Computed values

compound; space group; functional; result; lab value
tetragonal Zr3Cd2; I4/mmm, No. 139; PBEsol; "density 7.87 g/cm3; DOS at the Fermi level 0.83 per eV per atom"; -
rhombohedral RbBF4; R3m, No. 160; r2SCAN, of the electrons alone, at long wavelengths; "refractive index (RI) 1.343; Δn 0.001"; RbBF4 (Pnma): refractive index 1.333 (at 589 nm)
cubic Na3Sn; Pm-3m, No. 221; r²SCAN; formation energy from the elements -0.10 eV atom⁻¹; -
rock salt SrPo; -; r2SCAN+rVV10; formation energy from the elements -1.76 eV atom⁻¹; -